Calculated properties

According to DD-PBE0, hydrogen interstitial defect in a-In-Zn-O, In/Zn = 1/3 (28 potential electron traps sampled, Fermi level at the conduction band bottom) (remark: a learned potential made the glass) has a fraction of sites with stable charge state +1 of 100 %.

At the r2SCAN+rVV10 level, the reaction O-Hf(C5H5)(NMe2)2* + H2S → O-Hf(C5H5)(NMe2)(SH)* + HNMe2 (co-reactant's ligand exchange; following O-H* + HfCp(NMe2)3 → O-Hf(C5H5)(NMe2)2* + HNMe2; the grafted Hf is bonded to one O of the surface) on α-cristobalite SiO2(101) with 4.9 single silanols per nm² (1.63 nm² cell) shows a transition-state interatomic distance of the H–N bond made in the reaction of 1.27 angstrom, a transition-state interatomic distance of the Hf–S bond made in the reaction of 3.66 angstrom, a transition-state interatomic distance of the S–H bond broken in the reaction of 1.67 angstrom, a transition-state interatomic distance of the Hf–N bond broken in the reaction of 2.13 angstrom and a lower-bound estimate of the transition structure's imaginary frequency of 613 1/cm.

At the B3LYP-D4/C-PCM level, the first intermediate in the aqueous cleavage of the Al-O bond of Al(OH)2(H2O)-OSi(OH)3 (a cluster model of a silicate of Al) by H3PO4 (3 further explicit waters, etchant at 1 mol/L, a path on which the metal first binds the new group; at this point: with the bond whole and a new group other than water on the metal) shows a length of the Al–O bond to the leaving group of 1.742 angstrom.

According to HSE06//r2SCAN+rVV10, HF/hydroxylated m-HfO<sub>2</sub>(001), θ(HF) = 5.7 nm⁻², bridging OH before adsorption 7.6 nm⁻² (in-plane supercell area: 1.05 nm2) (remark: a rebuilt layer, which a real surface needn't reach) has an E<sub>VBM</sub> − E<sub>vac</sub> of the slab of -7.56 eV and a LUMO energy of the slab with respect to the vacuum level of -1.70 eV.

According to LC-ωPBE-D3(BJ)/SMD//B3LYP-D4, the aqueous-phase reaction between CH<sub>3</sub>C(O)OOH and SiH<sub>3</sub>F forming CH<sub>3</sub>COOH and SiH<sub>2</sub>F(OH) (un-ionized molecules at 1 M in pure water, without explicit solvation) (remark: checked against only a few measurements) has a Gibbs free energy change for the reaction at 25 °C of -447.7 kJ/mol.

At the ωB97M-V/SMD//B3LYP-D4 with 12 explicit outer waters and a learned potential's vibrations level, the aqueous conversion of [Ta(C2H3O2)(OH)5]⁻ (octahedral, singlet, ligand bound by 1 carboxyl O) to [Ta(C2H3O2)(OH)5]⁻ (pentagonal bipyramidal, singlet, ligand bound by 2 carboxyl O) (ligand, in any protonation state: acetate) (remark: not checked against measurements; unsure by about 10 kJ/mol) shows a standard Gibbs free energy change at 25 °C of 30.0 kJ/mol.

According to DFT (r2SCAN), InP in F-43m (in tension along [210], other stresses relaxed) has an elastic strain energy per atom under a tensile strain of 27.5% of 332.7 meV atom⁻¹.

According to PBE0-D3(BJ), gaseous CuCl(PEt3) has an interatomic distance between the central copper atom and the chlorine atom of the ligand of 2.081 angstrom, an interatomic distance between the central copper atom and the phosphorus atom of the ligand of 2.146 angstrom, an IAO atomic charge at the Cu center of 0.46 e and a net Bader charge on the Cu center of 0.38 e.

At the r2SCAN+rVV10 level, Zn/Nb co-substituted wurtzite GaN with cation-site fractions of 25% Zn and 12.5% Nb (zero external stress, single Ga<sub>30</sub>Zn<sub>12</sub>Nb<sub>6</sub>N<sub>48</sub> SQS cell, concerted ferroelectric switching via layered hexagonal geometry) shows a mean anion shift relative to the cation sublattice of 1.267 angstrom and an effective charge of an anion over its travel of -2.99 e.

According to binary-encounter-Bethe (BEB) theory on Hartree-Fock orbitals with an ωB97M-V threshold, gaseous GaMe(vinyl) (name: methyl(vinyl)gallium) (remark: not checked against measurements) has a total electron impact ionisation cross-section at 50 eV of 10.8 Å², a total electron impact ionisation cross-section at 70 eV of 11.3 Å², a total electron impact ionisation cross-section at 100 eV of 10.9 Å², a total electron impact ionisation cross-section at 200 eV of 8.60 Å², a total electron impact ionisation cross-section at 500 eV of 5.16 Å² and a total electron impact ionisation cross-section at 1000 eV of 3.20 Å².

At the r2SCAN ΔSCF on r2SCAN+rVV10 geometries level, a C atom (in C6H20N3Sn, which has no bond to the surface; bonded to 3 H and N; one of 6 alike) of reacted Sn(NMe2)4 (split into C6H20N3Sn (with H2 from the slab, with no bond to the surface) and C2H7N (with H from the slab, with no bond to the surface)) on TiN(111), with a full layer of O in the places of the next N, and H on one O in three (coverage 1.08 per nm²) (remark: not checked against measurements; an idealized termination; other products may be lower; the hole is probably overscreened in this small cell) shows a Fermi-referenced carbon 1s binding energy plus the adsorbate-free surface's work function, minus the 1s binding energy of carbon bonded to 3 H and N in gaseous Sn(NMe2)4 of -0.93 eV and a final-state (screening) part of the C 1s shift (relative to C bonded to 3 H and N in gaseous Sn(NMe2)4, after adding the adsorbate-free surface's work function) of -1.14 eV.

According to PBEsol on r2SCAN+rVV10 geometries, rutile TiO2 with 3 Ce for Ti in 8 formula units (one quasi-random cell, stress-free, space group C2, the ideal rutile cell's axes a ≤ b) (remark: not checked against measurements) has a site-averaged aa component of the O Born effective charge tensor of -2.62 e, an average Born dynamical charge of O along b of -2.62 e and a mean oxygen Born dynamical charge along c of -3.42 e.

According to ωB97M-V//ωB97X-D3(BJ), the gas-phase dissociative electron attachment e⁻ + Nb(O)Me → NbMe⁻ + O (remark: not checked against measurements; a ground state's spin is unsure) has a thermochemical threshold at 0 K of 6.80 eV.

According to harmonic transition-state theory on optB88-vdW//rev-vdW-DF2, the dissociation of adsorbed CH<sub>2</sub>CO into adsorbed CH<sub>2</sub>C and O on Ru(10-15) (remark: the same calculation in rev-vdW-DF2 missed its lab check on barriers) has a log10(k<sub>f</sub>/s⁻¹) at 200 °C of 8.9, a log10(k<sub>f</sub>/s⁻¹) at 300 °C of 9.7, a log10(k<sub>f</sub>/s⁻¹) at 400 °C of 10.2, a log10 of the reverse reaction rate per site in s⁻¹ at unit coverages and 300 °C of -0.7 and a log10 of the reactive sticking probability at 300 °C of 0.0.

According to hybrid DFT (HSE06), the H<sub>i</sub>–H<sub>i</sub> center in rutile TiO<sub>2</sub> (charge 0, spin 1, about C1 symmetry, nucleus: O with 3 Ti at 1.88 to 2.03 Å, 2.03 Å from the atom with the most spin) has a ¹⁷O A-tensor eigenvalue of smallest magnitude of 0.35 MHz, a ¹⁷O A-tensor eigenvalue of intermediate magnitude of 3.94 MHz, a largest-magnitude principal value of the ¹⁷O hyperfine tensor of 4.97 MHz and a core spin-polarisation contribution to A<sub>iso</sub>(¹⁷O) of -0.62 MHz.

At the DFT (r2SCAN) level, an O atom (bonded to 1 In, 1 Ga and 1 Zn; to 2 In, 1 Ga and 1 Zn without the defect; 2.68 Å from the defect) at interstitial H (charge -1; as a hydroxyl; nearest metals Ga at 2.5 Å, Zn at 2.5 Å, Ga at 2.9 Å, Zn at 2.9 Å and Zn at 3.2 Å) in amorphous InGaZnO<sub>4</sub> with a low mass density of 4.75 g cm⁻³ (remark: not checked against measurements; a learned potential made the glass; metals trap two of the electrons, and in HSE06 such forms are almost never as stable as charge +1; includes a lasting rearrangement of the glass; without the cell's charged background, about 0.2 eV higher per unit of positive charge; with the core hole its sign may differ) shows an O 1s binding energy shift without final-state effects, relative to the O average in the defect-free film of -0.47 eV and a change in the atom's initial-state O 1s binding energy on introducing the defect of -0.57 eV.